Simulation summary

According to LDA, HfGeSi₄N₈ (space group Pm, No. 6) (remark: doubtful: the cell and its end members may not have kept one structure) has a mixing enthalpy with respect to Pm GeSi₂N₄ and Pm HfSi₂N₄ of 23.25 meV/atom.